Q: What does r2SCAN meta-GGA give for the Fe_C defect in silicon carbodiimide nitride [Aea2, #41] (remark: this charge state isn't settled)?
A: The r_min(Fe–N), charge state q = +1 is 1.68 Å, the magnitude of the Fe displacement from its lattice site for defect charge +1 is 1.06 Å, the r_min(Fe–N), charge state q = 0 is 1.69 Å, the magnitude of the Fe displacement from its lattice site for defect charge 0 is 1.07 Å, the r_min(Fe–N), charge state q = -1 is 1.75 Å and the magnitude of the Fe displacement from its lattice site for defect charge -1 is 1.00 Å.